Computed values

r²SCAN+rVV10 run on SrHg2In2 in I4/mmm finished: total magnetic moment per atom = 0.0 Bohr magnetons per atom